First-principles data

monoclinic TaHf<sub>3</sub>Se<sub>8</sub> (space group P2/m, #10), 2D sheet, 2 layers / rev-vdW-DF2 / N(E) within ~0.2 eV of E<sub>F</sub>: 0.293 states/eV per atom
tetragonal Ag<sub>2</sub>V<sub>3</sub>(110) slab (space group I4/mmm, #139), 8.5 Å film / r2SCAN meta-GGA / N(E) within ~0.2 eV of E<sub>F</sub>: 0.776 states/eV per atom
monoclinic Y<sub>4</sub>CTe<sub>2</sub>(001) slab (space group C2/m, #12), 14.6 Å film / HSE06 hybrid DFT / N(E) within ~0.2 eV of E<sub>F</sub>: 0.426 states/eV per atom
orthorhombic FeMnGe(010) slab (space group Pmmn, #59), 7.5 Å film / mBEEF / N(E) within ~0.2 eV of E<sub>F</sub>: 0.729 states/eV per atom / spin polarisation in the vicinity of the Fermi level: -45.23 % / highest spin magnetic moment among all atomic sites: 4.027 Bohr magnetons
Ag<sub>4</sub>Au, (001)-oriented slab, about 10 Å thick ({100} on the underlying cubic axes), with Pd for the outermost Ag / r2SCAN meta-GGA / N(E) within ~0.2 eV of E<sub>F</sub>: 0.458 states/eV per atom
orthorhombic Pd<sub>2</sub>PtZr(001) slab (space group Cmcm, #63), 6.9 Å film / DFT (PBEsol) / N(E) within ~0.2 eV of E<sub>F</sub>: 0.432 states/eV per atom
trigonal AlW<sub>2</sub>(11-20) slab (space group P-3m1, #164), 6.6 Å film / DFT (PBEsol) / N(E) within ~0.2 eV of E<sub>F</sub>: 0.654 states/eV per atom
trigonal Ga<sub>2</sub>Ni<sub>2</sub>ScLa(10-10) slab (space group P-3m1, #164), 11.0 Å film / r2SCAN+rVV10 / N(E) within ~0.2 eV of E<sub>F</sub>: 0.803 states/eV per atom
orthorhombic scandium digermanide(100) slab (space group Cmcm, #63), 7.7 Å film / HSE06 hybrid DFT / N(E) within ~0.2 eV of E<sub>F</sub>: 0.442 states/eV per atom
trigonal AlLaSi<sub>2</sub>(11-20) slab (space group P-3m1, #164), 6.2 Å film / DFT (PBEsol) (remark: doubtful) / N(E) within ~0.2 eV of E<sub>F</sub>: 0.303 states/eV per atom
rhombohedral InZr<sub>2</sub>N (space group R-3m, #166) / HSE12s / N(E) within ~0.2 eV of E<sub>F</sub>: 0.377 states/eV per atom / ⟨v<sub>F</sub>⟩: 4.536 10⁵ m/s
MgCo3Al2, (110) film, about 8 Å thick, with Ga for the outermost Al / r2SCAN meta-GGA / N(E) within ~0.2 eV of E<sub>F</sub>: 0.467 states/eV per atom / spin polarisation in the vicinity of the Fermi level: -26.96 % / highest spin magnetic moment among all atomic sites: 1.762 Bohr magnetons
Pt2CuGa (space group I4/mmm), (100) surface, 4.0 Å film / HISS+SOC (remark: doubtful) / N(E) within ~0.2 eV of E<sub>F</sub>: 0.328 states/eV per atom
tetragonal InPt<sub>3</sub>(100) slab (space group I4/mmm, #139), 8.1 Å film / MS-B86bl / N(E) within ~0.2 eV of E<sub>F</sub>: 0.833 states/eV per atom
tetragonal Mn<sub>2</sub>PuSi<sub>2</sub> (space group I4/mmm, #139) / mBEEF (remark: doubtful) / N(E) within ~0.2 eV of E<sub>F</sub>: 1.480 states/eV per atom / spin polarisation in the vicinity of the Fermi level: 73.77 % / highest spin magnetic moment among all atomic sites: 5.286 Bohr magnetons
tetragonal In<sub>4</sub>AuRh(101) slab (space group P4/mmm, #123), 11.1 Å film / r2SCAN+SOC / N(E) within ~0.2 eV of E<sub>F</sub>: 0.500 states/eV per atom
tetragonal NiCo<sub>3</sub>Fe<sub>3</sub>(110) slab (space group I4mm, #107), 5.2 Å film / r2SCAN+rVV10 / N(E) within ~0.2 eV of E<sub>F</sub>: 0.804 states/eV per atom / spin polarisation in the vicinity of the Fermi level: -65.14 % / highest spin magnetic moment among all atomic sites: 3.205 Bohr magnetons
hexagonal AuScSi (space group P-6m2, #187) / r2SCAN meta-GGA / N(E) within ~0.2 eV of E<sub>F</sub>: 0.297 states/eV per atom
orthorhombic GaIn<sub>4</sub>Te<sub>5</sub>(010) slab (space group Immm, #71), 12.3 Å film / vdW-DF-cx (remark: doubtful) / N(E) within ~0.2 eV of E<sub>F</sub>: 0.326 states/eV per atom
orthorhombic In<sub>2</sub>IrBa(001) slab (space group Cmcm, #63), 16.1 Å film / DFT (PBEsol) / N(E) within ~0.2 eV of E<sub>F</sub>: 0.531 states/eV per atom
hexagonal Al<sub>6</sub>ZrSc<sub>2</sub> (space group P6/mmm, #191) / DFT (PBEsol) / N(E) within ~0.2 eV of E<sub>F</sub>: 0.334 states/eV per atom / modulus of rigidity (Hill average): 75.34 GPa / Hill Young's modulus E<sub>H</sub>: 179.6 GPa / elastic modulus C<sub>11</sub>: 204.6 GPa / elastic modulus C<sub>12</sub>: 59.12 GPa / elastic modulus C<sub>13</sub>: 48.93 GPa
NbWMo, (110) film, about 8 Å thick ({10-10} on the underlying hexagonal axes), with Ta for the outermost W / DFT (PBEsol) / N(E) within ~0.2 eV of E<sub>F</sub>: 0.968 states/eV per atom
cubic ZnRhSc<sub>2</sub>(110) slab (space group Fm-3m, #225), 9.2 Å film / HSE06 hybrid DFT / N(E) within ~0.2 eV of E<sub>F</sub>: 0.685 states/eV per atom
trigonal Mo<sub>2</sub>Ta<sub>2</sub>CN (space group P-3m1, #164) / optB88-vdW / N(E) within ~0.2 eV of E<sub>F</sub>: 0.548 states/eV per atom
monoclinic ReMo<sub>4</sub>S<sub>8</sub>Se<sub>2</sub> (space group Cm, #8), 2D sheet, 2 layers / TASK (remark: doubtful: the average over energy may be far from the value at the Fermi level itself, and can even change the other way) / N(E) within ~0.2 eV of E<sub>F</sub>: 0.473 states/eV per atom
tetragonal ZrScTe (space group P4/nmm, #129) / DFT (PBEsol) / N(E) within ~0.2 eV of E<sub>F</sub>: 0.694 states/eV per atom
hexagonal tantalum arsenide(10-10) slab (space group P6<sub>3</sub>/mmc, #194), 14.4 Å film / DFT (PBEsol) / N(E) within ~0.2 eV of E<sub>F</sub>: 0.576 states/eV per atom
Hf3Pd5 (space group P4/mmm), (110) surface, 12.0 Å film / r2SCAN+D3(BJ)-ATM / N(E) within ~0.2 eV of E<sub>F</sub>: 0.526 states/eV per atom
tetragonal Ca<sub>5</sub>Sr<sub>4</sub>Ba<sub>4</sub>(100) slab (space group I4/m, #87), 22.2 Å film / r2SCAN meta-GGA / N(E) within ~0.2 eV of E<sub>F</sub>: 1.337 states/eV per atom
tetragonal GaIn<sub>2</sub>Zr(100) slab (space group I4/mmm, #139), 8.2 Å film / WC / N(E) within ~0.2 eV of E<sub>F</sub>: 0.776 states/eV per atom
rhombohedral CuPtBa<sub>2</sub>(11-20) slab (space group R3m, #160), 8.9 Å film / HSE06 hybrid DFT / N(E) within ~0.2 eV of E<sub>F</sub>: 0.711 states/eV per atom
tetragonal AlTiLaGe<sub>2</sub>(100) slab (space group I-4m2, #119), 6.1 Å film / r2SCAN+SOC / N(E) within ~0.2 eV of E<sub>F</sub>: 0.707 states/eV per atom